Formula & Space group & Case & Functional & Remark & Result \\
\hline
wurtzite AlN & P63mc & Ge on N's site, charge 0, spin 1/2, about C1 symmetry, nucleus: Al with 3 N at 1.87 to 1.89 Å and 1 Ge at 2.24 Å, 2.24 Å from the atom with the most spin & HSE06 hybrid DFT & - & e²qQ/h of ²⁷Al 1.76 MHz; η$_{Q}$ 0.34; ∫(ρ↑ − ρ↓) dV over the atom's Voronoi cell 0.018 electrons; local s-channel spin population (PAW-sphere projection) -0.001 electrons; spin-up minus spin-down p occupation in the atom's PAW sphere 0.001 electrons; d contribution to the site's PAW-sphere spin magnetisation 0.004 electrons \\
gas-phase ion-pair formation e⁻ + GeMe3(NEt2) → GeMe3⁻ + NEt2⁺ (rearranged) + e⁻ & - & - & r2SCAN-D4//ωB97X-D3(BJ) & not checked against measurements & thermodynamic threshold (T = 0 K) 7.00 eV \\
LaIr2Si2 & P4/nmm & r2SCAN structure & r2SCAN + Boltzmann transport with a constant mean free path & this method missed its lab check; so anisotropic that a polycrystal's value can lie far from the mean & Hall carrier density at 295 K from the absolute value of the average Hall coefficient 2.45 ×10²² cm⁻³; Hall mobility μ$_{H}$ at 295 K per nanometer of mean free path 1.70 cm²/Vs \\
amorphous In-Zn oxide (In:Zn = 2:1) & - & O atom (bonded to 2 In and 2 Zn; 3.86 Å from the defect) at an O vacancy holding one H (charge -1; as H on metal; the missing O was bonded to 3 In and 1 Zn; nearest metals Zn at 1.8 Å, In at 1.8 Å, In at 2.2 Å, Zn at 2.9 Å and In at 3.2 Å) & r2SCAN meta-GGA & such values missed their lab check; a learned potential made the glass; it may ionize in a larger cell; metals trap two of the electrons, and in HSE06 such forms are almost never as stable as charge +1 & ¹⁷O quadrupole coupling C_Q (eQV_zz/h) 2.27 MHz; asymmetry parameter η of the electric field gradient tensor 0.45 \\
aqueous [In(C6H5O7)(H2O)3] & - & octahedral, singlet, ligand bound by 1 alcohol O and 2 carboxyl O, protonated at carboxyl O; ligand, in any protonation state: citrate & B3LYP-D4/C-PCM with no outer waters & - & harmonic frequency of the highest-energy normal mode 3793 cm-1 \\
β-silicon nitride & - & Li$_{\mathrm{Si}}$ defect, defect charge of -3 & DFT (PBEsol) & its small supercell probably lowers the symmetry & distance between Li and its 4 nearest N neighbours 1.89 angstrom; k$_{stretch}$(Li–N) for the 4 nearest N atoms 4.2 eV/Å² \\
transition state of the gas-phase reaction HfCp2Cl2 + SiH(OSiH3)3 → HfHCp2Cl + SiCl(OSiH3)3 & - & singlet path; second reactant: a molecular model of a hydride; surface modeled: silica & ωB97X-D3(BJ) & - & distance between the Hf and Cl atoms of the bond being broken 2.80 angstrom; Mayer bond order (MBO) of the Hf–Cl bond being broken 0.31; distance between the Si and H atoms of the bond being broken 2.17 angstrom; Mayer bond order (MBO) of the Si–H bond being broken 0.17; length of the developing hafnium–hydrogen bond 1.86 angstrom; forming-bond Hf-H Mayer BO 0.72 \\
amorphous Al2O3 with 7.2 OH per nm² & - & O atom (bonded to C and Hf; accepting an H bond from O; one of 2 alike) of intact adsorbed Hf(OMe)4, coverage 0.90 per nm² & r2SCAN on r2SCAN+rVV10 geometries & one small patch, and a learned potential made the glass; the surface is metastable, as it has a lower form; partly dissociated, with a bond stretched by over 18%; a bond of the surface opens & O Bader charge (ground state) -1.22 e; Bader charge of O with the core hole (hole charge included) -0.71 e; number of electrons gained by the adsorbate on core-hole formation from Bader analysis, which overestimates the charge transfer 0.16; range (max − min) of O 1s shifts over like atoms in the initial-state approximation 0.21 eV \\
a-InGaZnO$_{4}$ & - & O atom (bonded to 2 In, 1 Ga and 1 Zn; 3.36 Å from the defect) at interstitial H (charge -1; as a hydroxyl; nearest metals Zn at 2.3 Å, Ga at 2.5 Å, Zn at 2.8 Å, Ga at 2.9 Å and Ga at 3.2 Å) & r2SCAN meta-GGA & such values missed their lab check; a learned potential made the glass; it may ionize in a larger cell; metals trap two of the electrons, and in HSE06 such forms are almost never as stable as charge +1; includes a lasting rearrangement of the glass & ¹⁷O quadrupole coupling C_Q (eQV_zz/h) 1.01 MHz; asymmetry parameter η of the electric field gradient tensor 0.60 \\
amorphous GaZnO_x (Ga/Zn = 1/5) & - & O atom (bonded to 1 Ga and 2 Zn; 2.64 Å from the defect) at interstitial H (charge -1; as H on metal; nearest metals Zn at 1.6 Å, Zn at 1.8 Å, Zn at 2.6 Å, Ga at 2.9 Å and Zn at 3.2 Å) & LAK on r2SCAN geometries & such values missed their lab check; a learned potential made the glass; usually not the lowest form at this charge & ¹⁷O quadrupole coupling C_Q (eQV_zz/h) 4.31 MHz \\
substrate-free HfO$_{2}$ film 8 cation layers thick, cut parallel to the (110) plane of the tetragonal P42/nmc crystal & - & indices w.r.t. 3.6×3.6×5.2 Å cell, O swapped for 2 F on both sides, 2× per side per 26 Å² & HSE06 on r2SCAN+rVV10 geometries & this method missed its lab check; it may have no barrier to the lower form; only metastable; the k-mesh can miss a band edge & ionization energy (IE) from the bulk VBM to the higher of the two faces' vacuum levels 8.97 eV; ionization energy (IE) from the bulk VBM to the lower of the two faces' vacuum levels 8.94 eV \\
cubic aluminum arsenide & - & Sn$_{\mathrm{As}}$ defect & G0W0 from r2SCAN + r2SCAN relaxation energies & not converged with the cell's size; not checked against measurements & transition level ε(+1/0) measured from the VBM 0.46 eV; transition level ε(0/−1) measured from the VBM 0.94 eV \\
decomposition of chemisorbed or physisorbed CHCHCHC to surface-bound CHCHCC and H on Al/Ir-terminated IrAl(110) & - & - & RPBE//rev-vdW-DF2 & - & E$_{TS}$ − E$_{IS}$, with the adsorbed reactant as initial state 1.33 eV \\
In⁺ + SiH$_{3}$ + 2e⁻ product channel in the electron ionization of gas-phase In(SiH$_{3}$) & - & - & B2GP-PLYP-D3(BJ)//ωB97X-D3(BJ) & not checked against measurements & thermodynamic threshold (T = 0 K) 7.80 eV \\
reaction Si(OH)(CH$_{3}$)(SiH$_{3}$)$_{2}$ + H$_{2}$O$_{2}$ → Si(OH)(CH$_{3}$)(SiH$_{3}$)(OSiH$_{3}$) + H$_{2}$O in aqueous solution & - & 1 mol dm⁻³ in pure water, undissociated forms, no explicit solvent & r2SCAN-D4/SMD//B3LYP-D4 & checked against only a few measurements & Gibbs free energy of reaction at 25 °C -522.1 kJ/mol \\
In-site-doped InAs (F-43m) with 6.6×10²⁰ Cd atoms per cm³ (3.7% of that sublattice) & - & ordered neutral dopants, r2SCAN+rVV10 lattice parameters of the pristine host, spin-orbit coupling neglected & TASK on r2SCAN geometries & the same calculation in HSE06 missed its lab check & calculated energy gap change of the dopant-free host with an equal number of holes in a homogeneous neutralizing background 0.014 eV; absorption-edge upshift ΔE (undoped host + jellium, same hole concentration p) 0.416 eV; Drude effective mass of the pure host with as many valence-band holes on a homogeneous negative background 0.467 mₑ; unscreened ħω_p (undoped host, same hole concentration in jellium) 1.39 eV \\